- Pd3PtBi2 (Immm, #71): r2SCAN meta-GGA Bi 6p orbital occupancy per atom 3.0, centroid of the occupied Bi 6p PDOS (EF = 0) -3.81 eV